- magnesium metagermanate [C2/m]: DFT-PBE electron effective mass 0.31 mₑ
- Sr2ZrTiO6 [Pmm2]: LDA+U theoretical energy band gap 2.63 eV
- Ga5PAs4 [R3m], +1.5% biaxial strain in the (0001) plane: DFT-r2SCAN reciprocal of the direction-averaged inverse hole effective mass 0.137 mₑ
- rutile vanadium dioxide [P42/mnm], -0.8% biaxial strain in the (100) plane: DFT-PBEsol length of lattice vector c 2.784 Å, mass density 4.793 g cm⁻³, average nearest-neighbour interatomic distance 1.902 Å, shortest O nearest-neighbour distance 1.902 Å, maximum first-shell bond length around oxygen 1.917 Å, strain component in the direction normal to (100) 0.968 %; vs expt.: unstrained VO2 (R, P42/mnm): a = 4.55, c = 2.86 Å; unstrained VO2 (tetragonal, P42/mnm): density = 4.65 g/cm³ (theoretical density)
- SbScSeTe2 [R3m], on the lattice of SbGaSeTe2: DFT (LDA) (remark: doubtful) density of states within about 0.2 eV of the Fermi energy 0.030 states/eV per atom
- LaLuTa2O8 [C2], -3.6% biaxial strain in the (100) plane: r2SCAN+rVV10 (remark: doubtful) reciprocal of the direction-averaged inverse hole effective mass 2.004 mₑ
- W3Mo [R-3m]: optB88-vdW density of states within about 0.2 eV of the Fermi energy 0.510 states/eV per atom, Fermi-surface average of vF 7.702 10⁵ m/s
- InSc3N4 [Pmm2], +3% biaxial strain in the (001) plane: DFT-r2SCAN elastic strain energy 15.53 meV atom⁻¹, mean in-plane stress (negative in compression) 5.811 GPa